With ωB97M-V//r2SCAN+rVV10, we obtain for InMe3 adsorbed on fluorinated wurtzite ZnO(0001), with 5.6 bridging F per nm² (coverage 0.92 per nm², reacted: split into InC2H6 (on F) and CH3 (on Zn), 1 In-C bond opened) (remark: not checked against measurements; the slab has an unscreened polarization field; other products may be lower) a reactive adsorption energy from the gas (negative if exothermic) of -1.98 eV.